Calculated properties

Calculations on the reaction CuI* → Cu* + I* on Al-terminated θ-CuAl2(001) precovered with 21.9 Cu per nm² (1.46 nm² cell) with optB88-vdW//rev-vdW-DF2 (remark: the same calculation in rev-vdW-DF2 missed its lab check on clean surfaces' barriers; the surface itself rearranges; the layer rearranges into a lower form than its reference; the layer has a lower arrangement that the search missed; the barrier may be far too high, as the path may not begin at the reactant's lowest pose; counts from the reactant's rearranged layer; the top may be too high, as its layer is in a higher form than the reactant's; the layer is metastable; the products may have a lower form, or attract; the top lies below the separated reactants or products) yield a reverse barrier height, E_b,rev, from products at infinite separation on the surface of -0.33 eV.
Calculations on the reaction 1/2 S2(g) → S(surface) on S-covered Au(100) at a coverage of 8.9 S atoms/nm², starting from the clean surface (1.34 nm^2 surface supercell) with rev-vdW-DF2//r2SCAN+rVV10 (remark: r2SCAN+rVV10 missed its lab check; a rebuilt layer, which a real surface needn't reach) yield a ΔE_r averaged over coverage from 0 to this value of -1.00 eV and a mean energy change of the reaction on going from 5.9 nm⁻² to this coverage of -0.64 eV.
Calculations on EtNH2 adsorbed on bare monoclinic HfO2(-111) (coverage 0.76 per nm², intact) with rev-vdW-DF2//r2SCAN+rVV10 yield a binding energy to the surface (negative if bound) of -1.51 eV.
Calculations on a copper atom occupying a nickel lattice site in nickel silicide (Ni2Si) in Pnma (energetically preferred site among the inequivalent ones) with r²SCAN (remark: not checked against measurements) yield a dissolution energy of Cu with elemental bulk Cu and Ni as reference states of 0.76 eV.